Computed values

| Formula | Case | Method | CQ(⁷⁵As) [MHz] | EFG asymmetry (Vxx − Vyy)/Vzz | Voronoi spin population of the atom [electrons] | PAW-sphere s spin population of the atom [electrons] | Integrated p spin density inside the atomic PAW sphere [electrons] |
|---|---|---|---|---|---|---|---|
| GaAs (gallium arsenide) | Ga monovacancy adjacent to a Si atom occupying a Ga lattice site, charge -1, spin 1/2, about C1 symmetry, nucleus: As with 4 Ga at 2.46 to 2.50 Å, 4.08 Å from the atom with the most spin | HSE06 hybrid DFT | 19.0 | 0.26 | 0.046 | 0.001 | 0.026 |